Calculated properties

## gaseous POCl2, name: dichlorooxophosphorus
ωB97M-V//ωB97X-D3(BJ) results
energy change of the cation on relaxation from the neutral geometry: -1.24 eV
ΔE_relax (anion, neutral geometry → anion geometry): -1.02 eV

## gaseous Mg(vinyl)Cl, name: chloro(vinyl)magnesium
ωB97M-V//ωB97X-D3(BJ) results
energy change of the cation on relaxation from the neutral geometry: -0.91 eV

## gaseous Al(O)H, name: hydridooxoaluminium
ωB97M-V//ωB97X-D3(BJ) results
energy change of the cation on relaxation from the neutral geometry: -0.23 eV

## gaseous Co(CO)(NO)(SMe2), name: carbonyl(dimethyl sulfide)(nitrosyl)cobalt
ωB97M-V//ωB97X-D3(BJ) results
remark: spin-contaminated
energy change of the cation on relaxation from the neutral geometry: -0.32 eV

## gaseous HfH3, name: hafnium trihydride
ωB97M-V//ωB97X-D3(BJ) results
energy change of the cation on relaxation from the neutral geometry: -0.44 eV

## gaseous Bi(NH2)2, name: diamidobismuth
ωB97M-V//ωB97X-D3(BJ) results
energy change of the cation on relaxation from the neutral geometry: -0.51 eV
ΔE_relax (anion, neutral geometry → anion geometry): -0.57 eV

## gaseous Al(tBu)Cl2, name: (tert-butyl)dichloroaluminium
ωB97M-V//ωB97X-D3(BJ) results
energy change of the cation on relaxation from the neutral geometry: -0.89 eV

## gaseous GaMe(nPr), name: methyl(propyl)gallium
ωB97M-V//ωB97X-D3(BJ) results
energy change of the cation on relaxation from the neutral geometry: -1.12 eV
ΔE_relax (anion, neutral geometry → anion geometry): -0.41 eV

## gaseous C2H5F, name: fluoroethane
ωB97M-V//ωB97X-D3(BJ) results
energy change of the cation on relaxation from the neutral geometry: -0.80 eV

## gaseous PbCl3, name: lead trichloride
ωB97M-V//ωB97X-D3(BJ) results
energy change of the cation on relaxation from the neutral geometry: -0.87 eV
ΔE_relax (anion, neutral geometry → anion geometry): -0.61 eV

## gaseous BMe2Et, name: ethyldimethylborane
ωB97M-V//ωB97X-D3(BJ) results
energy change of the cation on relaxation from the neutral geometry: -0.96 eV

## gaseous InCl2(OH), name: dichloro(hydroxo)indium
ωB97M-V//ωB97X-D3(BJ) results
energy change of the cation on relaxation from the neutral geometry: -1.01 eV
ΔE_relax (anion, neutral geometry → anion geometry): -1.24 eV